Computed values

Formula & Symmetry & System & Theory & Remark & Result \\
\hline
barium aluminum oxide (Ba$_{3}$AlO$_{5}$) & No. 140 & substitutional yttrium impurity at the barium site (10-fold site), 1/24 substitution & HSE06 & - & density of states N(E) averaged over approximately E$_{F}$ ± 0.4 eV 0.557 states/eV per atom \\
ThCr2Si2-type LaCo$_{2}$Si$_{2}$ & - & neutral silicon vacancy, 25-atom supercell & AM05 & - & density of states N(E) averaged over approximately E$_{F}$ ± 0.4 eV 0.785 states/eV per atom \\
Pt$_{3}$In$_{2}$ intermetallic & No. 194 & substitutional aluminum impurity at the indium site (site 1 of 3), 1/16 substitution & HSE06 & doubtful & density of states N(E) averaged over approximately E$_{F}$ ± 0.4 eV 0.155 states/eV per atom \\
Cr$_{6}$N$_{2}$AsP & No. 121 & - & LDA & - & density of states N(E) averaged over approximately E$_{F}$ ± 0.4 eV 1.024 states/eV per atom; maximum local spin moment 0.000 Bohr magnetons \\
Nb$_{2}$WMo$_{4}$ intermetallic & No. 160 & substitutional tantalum impurity at the niobium site (site 1 of 2), 1/8 substitution & r²SCAN+SOC & - & density of states N(E) averaged over approximately E$_{F}$ ± 0.4 eV 0.477 states/eV per atom \\
titanium indium nitride (Ti$_{3}$InN$_{2}$) & No. 194 & neutral titanium-on-indium antisite, 48-atom supercell & PBEsol & - & density of states N(E) averaged over approximately E$_{F}$ ± 0.4 eV 0.544 states/eV per atom \\
B7N5P2 & R3m & Si substituting for P (site 2 of 2), 12.5% Si & PBEsol & - & density of states N(E) averaged over approximately E$_{F}$ ± 0.4 eV 0.075 states/eV per atom \\
palladium niobium sulfide (PdNb$_{2}$S$_{6}$) & No. 12 & substitutional chlorine impurity at the sulfur site (site 1 of 3), doped with 8.33% chlorine & rVV10 & - & density of states N(E) averaged over approximately E$_{F}$ ± 0.4 eV 0.242 states/eV per atom \\